First-principles data

Crystal, Case, Functional, Remark, d_min(Ni–Si) [Å], Ni-Si bond length (max) [Å], Distance from surface Ni to the bonded As atom of the adsorbate [Å]
"bare NiSi (010) substrate (Pnma axes, b < a, c)", "surface Ni atom (bonded to 4 Si, and to As of the adsorbate; 0.1 Å above the adsorbate-free surface's top heavy atom) beside reacted AsH3 (split into AsH (on Ni and Si) and 2 × H (on Si)), coverage 0.89 per nm²", r²SCAN+rVV10, "the thin slab distorts; the surface is metastable, as it has a lower form; other products may be lower", 2.25, 2.37, 2.40